Computed values

We ran SOGGA on the (101) surface of TiAu2 in I4/mmm (15.8 Å film) and found that its density of states within about 0.2 eV of the Fermi level is 0.833 states/eV per atom, its spin polarisation near the Fermi level is 20.00 % and its largest spin moment on one atom is 0.364 μB. We ran PET-OMat-S (machine-learned potential) on a (11-20)-oriented surface of CoAgCu2 in R3m (7.8 Å thick film) and found that its surface energy is 1.21 J/m2. We ran PBEsol on a (010)-oriented surface of Ba6NO3F2 in C2/m (17.6 Å thick film) and found that its work function is 2.07 eV. We ran HSE06 on Y4Cu3AgSe8 in P3m1 and found that its energy of mixing from YCuSe2 and YAgSe2 in the P3m1 structure is 6.466 meV/atom. We ran PBEsol on K4CdP2 in R-3m and found that its shear modulus (Hill average) is 8.73 GPa, its Young's modulus (Hill average) is 22.49 GPa, its elastic constant C11 is 31.47 GPa, its elastic constant C12 is 10.58 GPa, its elastic constant C13 is 8.37 GPa and its elastic constant C33 is 42.70 GPa. When Hf4Ni7PdSn4 in P-43m is calculated with r²SCAN+rVV10, the formation energy is -0.52 eV/atom. When Ti2GaC in R3m is calculated with PBEsol, the calculated band gap is 0.00 eV. We ran r²SCAN+rVV10 on La2MoO6 in I41/acd (remark: doubtful: it includes the strain energy of another functional's geometry) and found that its formation energy is -3.22 eV/atom. When a (11-20)-oriented surface of La2ZnCrO6 in R-3 (8.3 Å thick film) is calculated with PBEsol, the net magnetic moment is 0.20 μB/atom. We ran r2SCAN on P substituting for S (next to 3 Bi) in ScBiS3 in P21/m (1 in 24) and found that its substitution energy is 2.14 eV. When the neutral H_{i} defect in HfTaSnSe6 in Cm (27-atom supercell) is calculated with rVV10, the largest shift of a host atom is 0.200 Å. When a (010)-oriented surface of Cs2TlSb in P21/m (7.1 Å thick film) is calculated with LDA (remark: doubtful: it includes the strain energy of another functional's geometry), the surface energy is 0.29 J/m2. When Ba3SrIr2O8 in Amm2 is calculated with r2SCAN (remark: doubtful: the cell and its end members may not have kept one structure), the energy of mixing from Ba2IrO4 and Sr2IrO4 in the I4/mmm structure is 6.055 meV/atom. When Ta2NbGaN in Cmc21 is calculated with r²SCAN+SOC, the density of states within about 0.4 eV of the Fermi level is 0.399 states/eV per atom. When Zr substituting for Ti (site 4 of 4) in HfTi4NbN6 in Pm (1 in 8) is calculated with HSE06, the substitution energy is 0.22 eV. When Ta2NbW2Mo4 in C2/m is calculated with r2SCAN, the density of states within about 0.4 eV of the Fermi level is 0.448 states/eV per atom. When the Hf_{Nb} defect (next to 8 Mn and 6 Nb) in Nb3Mn2Ru in P4/mmm (1 of 12 replaced) is calculated with PET-OMAD-S (machine-learned potential), the substitution energy is -0.50 eV. When Pt4Cu3 in I4/mmm is calculated with LDA, the density of states within about 0.4 eV of the Fermi level is 0.952 states/eV per atom. When the B_{C} defect (site 1 of 2) in Hf8C3N4 in C2/m (1 of 6 replaced) is calculated with HSE06, the substitution energy is 0.86 eV. When a (110)-oriented surface of CrMn2C in Cmcm (7.6 Å thick film) is calculated with r2SCAN (remark: doubtful), the work function is 4.20 eV. When LaAg2Al2 in Fmmm is calculated with r2SCAN, the density of states within about 0.4 eV of the Fermi level is 0.533 states/eV per atom. When the neutral Ru_{Pt} defect (5-fold site) in Ca2RuPt3Si4 in P-4m2 (30-atom supercell) is calculated with r²SCAN+SOC, the density of states within about 0.4 eV of the Fermi level is 0.393 states/eV per atom. When MgPb6S7 in C2/m is calculated with PBEsol, the hole mass (harmonic mean over directions) is 0.258 m_e, the shear modulus (Hill average) is 30.36 GPa, the Young's modulus (Hill average) is 77.43 GPa, the Poisson's ratio (Hill average) is 0.275 and the longitudinal speed of sound in a polycrystal is 3.696 km/s. We ran PBEsol on Sr2FeRuO6 in Fm-3m and found that its net magnetic moment is 0.60 μB/atom. When 2H-BaNiO3 in P63/mmc is calculated with vdW-DF, the calculated widest gap near the Fermi level is 1.205 eV and the calculated gap between filled and empty levels is 1.205 eV. When As substituting for P (site 2 of 4) in InAl5P4Sb2 in P1 (1 in 12) is calculated with TM (remark: doubtful: it includes the strain energy of another functional's geometry), the substitution energy is 0.12 eV. When the neutral Va_{H} defect (site 1 of 2) in LiH3O2 in C2/m (48-atom supercell) is calculated with r²SCAN+D4, the net spin moment of the cell is 1 μB and the largest spin moment on one atom is 0.319 μB. When the I_{S} defect (site 1 of 3) in wurtz-stannite Cu2ZnSiS4 (x_I = 12.5%) is calculated with r²SCAN+D3(BJ)-ATM, the net spin moment of the cell is 0.998 μB and the largest spin moment on one atom is 0.213 μB. We ran r²SCAN+rVV10 on SnGeSTe in Pm and found that its hole mass (harmonic mean over directions) is 0.264 m_e. We ran rev-vdW-DF2 on Ir substituting for Hf in cubic Hf3N4 in I-43d (1 in 12) (remark: doubtful: it includes the strain energy of another functional's geometry) and found that its substitution energy is 7.51 eV. We ran HSE06 on the neutral Va_{Hg} defect (site 1 of 3) in Hg4Se3Te in Pmn21 (32-atom supercell) (remark: doubtful) and found that its net spin moment of the cell is 2 μB. We ran LDA on In4Ga2Te3Se3 in Cm and found that its hole mass (harmonic mean over directions) is 0.218 m_e.